{"formula": "[Sb(OH)2(H2O)2]⁺ dissolved in water", "case": "seesaw geometry, singlet state", "xc": "B3LYP-D4/C-PCM with no outer waters", "Sb–O(hydroxide) bond distance [Å]": 1.998, "length of the shortest Sb–OH₂ bond [Å]": 2.350, "longest Sb–water bond distance [Å]": 2.394}